First-principles data

| crystal | space group | system | theory | remark | result |
|---|---|---|---|---|---|
| GeSb2Te4 | R-3m | Si substituting for Sb, 1 in 8 | PET-OMat-S (machine-learned potential) | - | ΔE_sub 0.43 eV |
| Li3PO4 | P-43n | - | PBEsol | - | lattice parameter a 5.331 Å |
| SnPb2GeCl8 | P2/m, no. 10 | - | PBEsol | doubtful | direction-averaged hole mass m_h (harmonic mean) 1.369 m0 |
| Ta4ZrC5 | Immm, no. 71 | - | PBE | - | calculated electronic band gap 0.00 eV |
| Sr2F3Cl | R3m | (11-20) surface, 8.3 Å film | PBE | - | IP 6.40 eV |
| CsRbI2 | - | (11-20) film, about 11 Å thick ({110} on the underlying cubic axes), with Na for the outermost Rb | revPBE+D3(BJ) | - | electron affinity 1.75 eV |
| NiVSi | F-43m, no. 216 | - | PBEsol | - | lattice parameter a 5.420 Å |
| (110) CsCl-type RuAl surface | - | 10.5 Å slab | PBE | - | workfunction 4.58 eV |
| (110) ZnCu4 surface | I4/m, no. 87 | 12.3 Å slab | revPBE | doubtful: it includes the strain energy of another functional's geometry | surface energy per unit area 1.80 J/m² |
| Al6N3As2P | P31m, no. 157 | - | LDA | - | average DOS within approximately ±0.4 eV of the Fermi level 0.082 states/eV per atom; mixing enthalpy with respect to P3m1 Al2NP and P3m1 Al2NAs 1.527 meV atom⁻¹ |
| CuPt-ordered GaAlAs2 | R3m | Zn substituting for Ga, 1 in 7 | r2SCAN+D3(BJ) | - | calculated largest eigenvalue gap in the neighborhood of the Fermi level 1.236 eV; calculated electronic gap between occupied and empty levels 0.000 eV |
| (111) L12 FeNi3 surface | Pm-3m, no. 221 | 4.1 Å slab | BLYP | - | net magnetic moment μ 1.19 μB/atom |